Computed values

crystal & case & functional & remark & result \\
\hline
gas-phase reaction Ru(dmpd)2 + SiH(NH2)3 → RuH(dmpd) + Si(NH2)3(CH(C(CH2)(CH3))2) & second reactant: a molecular model of a hydride on nitride; surface modeled: silicon nitride; dmpd: 2,4-dimethylpentadienyl & transition-state theory with Eckart tunneling on ωB97M-V//ωB97X-D3(BJ) & not checked against measurements; another of the model's groups binds in the highest saddle, which may lie too low & log10 of the reaction probability per collision (100 °C, high-pressure limit) -30.2; log10 of the reaction probability per collision (200 °C, high-pressure limit) -23.8; log10 of the reaction probability per collision (300 °C, high-pressure limit) -20.7; log10 of the reaction probability per collision (400 °C, high-pressure limit) -18.5 \\
reactant-complex minimum on the gas-phase potential energy surface for the silylation PtCl2(CO)2 + Si2Cl6 → Pt(SiCl3)Cl(CO)2 + SiCl4 & total electron spin 0 & ωB97X-D3(BJ) & - & entropy at 298 K and 1 bar relative to the separated reactants -156.6 J/(mol K); total Hirshfeld charge on the first reactant's atoms -0.04 e \\
amorphous mixed oxide of indium, gallium and zinc in the atomic proportions 2:1:2 & O atom (bonded to 2 In, 1 Ga and 1 Zn; 3.18 Å from the defect) at interstitial H (charge -1; as H on metal; nearest metals Zn at 1.7 Å, Ga at 2.0 Å, Zn at 2.0 Å, Ga at 3.1 Å and Zn at 3.2 Å) & HSE06 on r2SCAN geometries & such values missed their lab check; a learned potential made the glass; usually not the lowest form at this charge & quadrupole coupling C_Q of ¹⁷O 3.72 MHz \\
amorphous Ga2O3 & O atom (neighbours Ga at 1.91 Å (which has 5 O), Ga at 1.92 Å (4 O), Ga at 1.96 Å (4 O); 2.16 Å from the defect) at an O vacancy (charge +2; the missing O was bonded to 3 Ga; nearest metals Ga at 1.9 Å, Ga at 2.4 Å, Ga at 2.7 Å, Ga at 3.0 Å and Ga at 3.2 Å) & LAK on r2SCAN geometries & such values missed their lab check; a learned potential made the glass & quadrupole coupling C_Q of ¹⁷O 6.46 MHz; field-gradient asymmetry η 0.39 \\
InAs (indium monoarsenide) & Au_In, neutral defect with 2 unpaired electrons, concentration 1 × 10²⁰ cm⁻³ & HSE06 (partly with r2SCAN force constants) + T-matrix and Boltzmann transport & the same calculation in r2SCAN missed its lab check; leaves out scattering by the defect's spin or reorientation; from a small supercell, whose images affect the defect strongly & reduction of the lattice thermal conductivity at 300 K 67 %; added thermal resistivity at 300 K 74 m K/kW \\
CuAu-I Ga0.5Al0.5As & Re_Ga, ordered alloy, elemental reference states for all atomic chemical potentials & r2SCAN with HSE06 band edges & not checked against measurements & formation energy with Fermi level in mid gap 3.45 eV; most stable charge with Fermi level in mid gap 0.00 e \\
amorphous mixed oxide of indium, gallium and zinc in the atomic proportions 2:1:3 & O atom (bonded to 1 In and 3 Zn; 3.12 Å from the defect) at an O vacancy (charge +2; the missing O was bonded to 3 In and 1 Zn; nearest metals In at 2.3 Å, In at 2.3 Å, In at 2.4 Å, Zn at 2.8 Å and Zn at 3.3 Å) & r²SCAN & such values missed their lab check; a learned potential made the glass & quadrupole coupling C_Q of ¹⁷O -1.86 MHz; field-gradient asymmetry η 0.68 \\
bare Pt(111) surface & O atom (in O2; bonded to O, and to 2 Pt of the surface) of reacted O3 (split into O2 (on Pt) and O (on Pt)), θ = 0.94 nm⁻² & RPBE ΔSCF on r2SCAN+rVV10 geometries & not checked against measurements; other products may be lower & core-level O 1s binding-energy shift (relative to O bonded to 2 O in gaseous O3, after adding the adsorbate-free surface's work function) -10.06 eV \\